Computed values

SSeTe4Zn6 (Cm)
functional: PET-MAD-S 1.6 (machine-learned potential)
compression modulus: 35 GPa

UFe4Si4 (uranium iron silicide) (I4/m)
functional: PBEsol
remark: not the ground state
mass per unit volume: 8.048 g/cm^3
mean NN distance: 2.319 Å
cell length a: 7.580 Å
c: 4.121 Å
mean Si-site bond distance (CN = 4): 2.259 Å

Hf2Sn3S10 (C2/m)
functional: r2SCAN+D3(BJ)
mean S-site bond distance (CN = 3): 2.560 Å

SrPdIn3Ga (Cm), -1.5% uniaxial strain along [010]
functional: r2SCAN+rVV10
calculated energy band gap: 0.00 eV

Na2CaGe (sodium calcium germanide) (Fm-3m)
functional: PBEsol
cell volume per atom: 23.7 Å³/atom

Hf2NiSi2 (hafnium nickel silicide) (C2/m), (001) biaxial strain, ε = +2.4%
functional: r2SCAN
first-shell Ni bond distance (max.): 2.366 Å
strain perpendicular to the (001) plane: -2.107 %

Ti-Ru compound Ti3Ru4 (I4/mmm)
functional: SevenNet-l3i5 (machine-learned potential)
cell volume per atom: 14.7 Å³/atom

C9H5N (P-1), under an applied pressure of 3 GPa
functional: non-SCC DFTB+LJ (tight binding)
remark: doubtful
conduction-band effective mass: 8.28 mₑ